{"formula": "hydroxylated α-cristobalite SiO₂(101) (single silanols, 4.9 OH/nm²)", "case": "reaction O-B(OiPr)2* + H2O → O-B(OH)(OiPr)* + iPrOH (co-reactant's ligand exchange; following O-H* + B(OiPr)3 → O-B(OiPr)2* + iPrOH; the grafted B is bonded to one O of the surface), 1.63 nm² cell", "xc": "RPBE//r²SCAN+rVV10", "remark": "not checked against measurements", "initial-state adsorption energy ΔE_ads (negative if energetically favourable) [eV]": -0.18, "reaction energy from separated reactants to separated products [eV]": -0.06, "net energy change from isolated reactants to isolated products at the most favorable site examined [eV]": -0.23, "net energy change for adsorption plus surface reaction, starting from separated reactants and excluding product desorption [eV]": -0.23, "desorption energy E_des of the gaseous product [eV]": 0.17}
{"formula": "pristine Si(001)(2×1)", "case": "reaction SiHCl3(g) → SiCl3* + H* (dissociative adsorption) at facing atoms of two dimer rows (bare Si and bare Si), 2.36 nm² cell", "xc": "rev-vdW-DF2//r²SCAN+rVV10", "remark": "not checked against measurements; a bare dimer is flat rather than buckled in some state", "initial-state adsorption energy ΔE_ads (negative if energetically favourable) [eV]": -0.46, "reaction energy ΔE_r with respect to the isolated reactants [eV]": -1.87}
{"formula": "β-Si3N4(10-10) with 4.5 NH2 and 4.5 NH per nm²", "case": "etch step (*N)2Si(OH)2 + H2O(g) → (*N)Si(OH)3 + *NH (H2O breaking the Si-N back bond, with a neighbouring group of the surface as the proton's relay; once the site has reacted with 1 H2O), 1.32 nm² cell", "xc": "r²SCAN+rVV10", "remark": "not checked against measurements", "binding energy of the reactant to the surface (negative if bound) [eV]": -0.66, "ΔE_rxn from isolated reactants to product [eV]": -0.35, "energy change on forming the product from the separated reactants at the most favourable site identified [eV]": -0.57}
{"formula": "Si0.5Ge0.5(100)-(2×1), with one F on each dimer atom", "case": "etch step (*Ge)2(*SiF)GeF + HF(g) → (*Ge)2GeF2 + *SiHF (HF breaking the Ge-Si dimer bond), 1.22 nm² cell", "xc": "HSE06-D3(BJ)//r²SCAN+rVV10", "remark": "not checked against measurements; one random arrangement of the alloy", "initial-state adsorption energy E_ads (negative values indicate binding) [eV]": -0.47}